compound; functional; In-C distance (reacting bond in the second reactant) [Å]; In-C Mayer bond order (reacting bond in the second reactant); Hirshfeld charge on the In in the second reactant [e]
gas-phase ligand exchange between RhCl3 and In(CH3)3 to form Rh(CH3)Cl2 and In(CH3)2Cl; ωB97X-D3(BJ); 2.15; 1.03; 0.60